First-principles data

At the GGA-PBEsol level, BaTa₂O₆ (space group P3̄1m) shows a hole effective mass (harmonic mean over directions) of 1.057 m_e, a VRH shear modulus G of 38.18 GPa, a VRH Young's modulus of 101.1 GPa, an elastic tensor component C11 of 220.2 GPa, an elastic tensor component C12 of 118.5 GPa and an elastic tensor component C13 of 52.19 GPa.
At the LMBJ level, GaSO₃H (space group P1̄) (remark: doubtful) shows a hole effective mass (harmonic mean over directions) of 4.342 m_e.